With DFT-LDA, we obtain for YAu<sub>5</sub> [F-43m] a DOS within ~0.4 eV of E<sub>F</sub> of 0.493 states/eV per atom.

With SG4, we obtain for CaIrO3 [Cmcm] a DOS within ~0.4 eV of E<sub>F</sub> of 0.530 states/eV per atom.